Task: estimate the transition-state theory on rev-vdW-DF2//r²SCAN+rVV10 (no better than guessing on published processes) result for the initial uptake of tricarbonyl(trimethylenemethane)ruthenium after the inhibitor (dimethylamino)trimethylsilane (100 Pa; a layer with a one-molecule gap in each cell wherever it stays) on clean C54-TiSi₂(001) relative to a-SiO₂ with a surface coverage of 4.1 OH nm⁻² (precursor at 10 Pa) (remark: this method missed its lab check on sticking probabilities; first steps on ideal surfaces, not a film's selectivity; one patch of a glass that a learned potential made; the limits are for a further step that takes 1 s or no time; the reference surface relaxed to a lower form; the slab has a lower form; this approach missed its lab check on selectivity; uptake on SiO2 is rough; uptake on TiSi2(001) is rough).
Answer: lower bound of log10 of the TiSi₂(001)-to-SiO₂ uptake-rate ratio at 250 °C 16.8 and upper bound of the log10 uptake-rate ratio of TiSi₂(001) to SiO₂ at 250 °C 19.3